DFT results

## tellurium-I, argon interstitial defect
DD-RSH-CAM results
distance from the Ar atom to its nearest neighbour, Te (charge 0): 3.11 Å